Simulation summary

rev-vdW-DF2 gives the band of the rock of CH3 bonded to N (mixed with the antisymmetric deformation of CH3 bonded to N; Si-N stretch of N bonded to two C and Si; the highest in wavenumber of 4 such; one mode per cell) at the reacting site after the step Hf-O-H* + SiH(NMe2)3 → Hf-O-SiH(NMe2)2* + HNMe2 (earlier: HfCl4 binds at O-H and loses Cl as HCl, then H2O replaces the grafted group's Cl with OH, releasing HCl (three times)) on α-cristobalite SiO₂(101) with a single-silanol density of 4.9 nm⁻² (1.6 nm² per periodic cell) (remark: not checked against measurements; the product may have lower forms) an IR intensity per cell with the field normal to the surface of 0.6 km/mol.